Computed values

MnVNP [Cc] (+1.6% biaxial strain in the (001) plane) was studied in rev-vdW-DF2 (remark: doubtful: the average over energy may be far from the value at the Fermi level itself, and can even change the other way), where its near-Fermi-level density of states (DOS, window half-width ≈ 0.4 eV) equals 0.806 states/eV per atom.
TaNbCo4 [P-6m2] was studied in PBEsol, where its near-Fermi-level density of states (DOS, window half-width ≈ 0.4 eV) equals 1.440 states/eV per atom, its DOS spin polarization near E_F equals -3.54 % and its highest spin moment of any atom equals 0.234 Bohr magnetons.
Within PBEsol, Ni2PAs [Amm2] (-1.5% biaxial strain in the (001) plane, other dimensions held) is found to have a near-Fermi-level density of states (DOS, window half-width ≈ 0.4 eV) of 0.511 states/eV per atom, an energy difference ΔE with respect to the unstrained lattice of 7.158 meV/atom and an average in-plane stress (tensile positive) of -5.916 GPa.
Within PW91, GeScInTe4 [F222] (remark: doubtful) is found to have a near-Fermi-level density of states (DOS, window half-width ≈ 0.4 eV) of 0.421 states/eV per atom.
Within PBEsol, Fe7Co4Ni3 [P4/mmm] (-0.75% uniaxial strain along [001]) is found to have a near-Fermi-level density of states (DOS, window half-width ≈ 0.4 eV) of 1.045 states/eV per atom, a DOS spin polarization near E_F of -67.19 %, a highest spin moment of any atom of 2.722 Bohr magnetons and a uniaxial stress (+ tensile, − compressive) of -0.538 GPa.
Ta2WAl9 [Fmmm] was studied in WC, where its near-Fermi-level density of states (DOS, window half-width ≈ 0.4 eV) equals 0.291 states/eV per atom.
RhCoAs [Pnma] (+2.4% uniaxial strain along [010]) was studied in PBEsol, where its near-Fermi-level density of states (DOS, window half-width ≈ 0.4 eV) equals 0.858 states/eV per atom, its DOS spin polarization near E_F equals -19.68 % and its highest spin moment of any atom equals 0.326 Bohr magnetons.
Within r²SCAN+D3(BJ)-ATM, Mo3P [I-42m] (-0.75% uniaxial strain along [001]) is found to have a near-Fermi-level density of states (DOS, window half-width ≈ 0.4 eV) of 0.646 states/eV per atom.
GaMn [Pm-3m] was studied in PBE (remark: not the ground state; doubtful), where its near-Fermi-level density of states (DOS, window half-width ≈ 0.4 eV) equals 1.478 states/eV per atom.
SrAl3Ga [Cmmm] was studied in PBE, where its near-Fermi-level density of states (DOS, window half-width ≈ 0.4 eV) equals 0.296 states/eV per atom and its energy relative to the I-4m2 ordering equals -30.39 meV/atom.
ZnMn2Se4 [Fd-3m] was studied in PBE, where its near-Fermi-level density of states (DOS, window half-width ≈ 0.4 eV) equals 0.450 states/eV per atom, its DOS spin polarization near E_F equals 57.97 % and its highest spin moment of any atom equals 3.682 Bohr magnetons.
GeInGa3Te7 [P3m1] (on the lattice of GeBiGa3Te7) was studied in r²SCAN+rVV10, where its near-Fermi-level density of states (DOS, window half-width ≈ 0.4 eV) equals 0.353 states/eV per atom.
Sr3ZrTiRuO9 [P3m1] (-2.4% uniaxial strain along [0001], other dimensions held) was studied in PBEsol (remark: doubtful: the average over energy may be far from the value at the Fermi level itself, and can even change the other way), where its near-Fermi-level density of states (DOS, window half-width ≈ 0.4 eV) equals 0.207 states/eV per atom and its DOS spin polarization near E_F equals -51.30 %.
HfTi2N3 [P-3m1] was studied in r2SCAN, where its near-Fermi-level density of states (DOS, window half-width ≈ 0.4 eV) equals 0.379 states/eV per atom.
MnFe2 [C2/m] (+1.5% biaxial strain in the (001) plane, other dimensions held) was studied in PBEsol, where its near-Fermi-level density of states (DOS, window half-width ≈ 0.4 eV) equals 1.171 states/eV per atom, its highest spin moment of any atom equals 1.587 Bohr magnetons and its average in-plane stress (tensile positive) equals 8.363 GPa.
PbSi7C4Ge4 [P3m1] (at 5 GPa) was studied in GFN1-xTB (tight binding), where its near-Fermi-level density of states (DOS, window half-width ≈ 0.4 eV) equals 0.286 states/eV per atom.
Within r2SCAN, GaInNSb [P3m1] (at 1 GPa) is found to have a near-Fermi-level density of states (DOS, window half-width ≈ 0.4 eV) of 0.249 states/eV per atom.
SnSi5C4Ge2 [P3m1] (+1.2% uniaxial strain along [1-100]) was studied in PBE, where its near-Fermi-level density of states (DOS, window half-width ≈ 0.4 eV) equals 0.161 states/eV per atom and its uniaxial stress (+ tensile, − compressive) equals 1.842 GPa.
WMoN2 [C2/m] (+0.8% uniaxial strain along [010]) was studied in PBE, where its near-Fermi-level density of states (DOS, window half-width ≈ 0.4 eV) equals 0.444 states/eV per atom.
Within LDA, W3TiSe5Te3 [P3m1] is found to have a near-Fermi-level density of states (DOS, window half-width ≈ 0.4 eV) of 0.316 states/eV per atom.
WPtSe4 [Pmn21] (on the lattice of WSnSe4) was studied in LAK, where its near-Fermi-level density of states (DOS, window half-width ≈ 0.4 eV) equals 0.506 states/eV per atom.
Hf2SSe2Te [P3m1] (P3m1 order with 10% unlike pairs) was studied in PBE, where its near-Fermi-level density of states (DOS, window half-width ≈ 0.4 eV) equals 0.155 states/eV per atom.
Sn2CdO3 [Cmm2] (on the lattice of Sn2CuO3) was studied in PBE+D3(BJ), where its near-Fermi-level density of states (DOS, window half-width ≈ 0.4 eV) equals 0.086 states/eV per atom.
WSn2ReS8 [P3m1] was studied in PBE+D3(BJ), where its near-Fermi-level density of states (DOS, window half-width ≈ 0.4 eV) equals 0.210 states/eV per atom.